Calculated properties

r²SCAN gives the cerium cobalt germanide CeCoGe2 [Cmcm, no. 63] a volume of 18.5 Å³/atom.